First-principles data

GGA-PBE gives YGa3 (space group Pm-3m) (on the lattice of YAl3) a compression modulus of 71 GPa.